{"compound": "system of one Ne atom and an unsupported graphene layer with one vacant C site", "method": "HSE06-D3(BJ) on r²SCAN+rVV10 geometries", "remark": "r2SCAN+rVV10 missed its lab check on the few such cases measured; a lower path may be missing; partly strain, at r2SCAN+rVV10's lattice constant", "relative energy of the membrane-crossing TS (free gas + sheet = 0) [eV]": 7.03, "energy barrier Eb for crossing the membrane from the physisorption well [eV]": 7.06}
{"compound": "one Ar atom on free-standing monolayer 1H-WS2 with a vacancy of one W and three of its S neighbours (cut from the upper face)", "method": "HSE06-D3(BJ) on r²SCAN+rVV10 geometries", "remark": "r2SCAN+rVV10 missed its lab check on the few such cases measured; the defect has reconstructed, with an atom moved to another site; partly strain, at r2SCAN+rVV10's lattice constant", "relative energy of the membrane-crossing TS (free gas + sheet = 0) [eV]": 4.08, "permeation barrier measured from the upper-side physisorbed state [eV]": 4.28, "energy barrier from the in-pore well to the highest point of the permeation path [eV]": 4.27}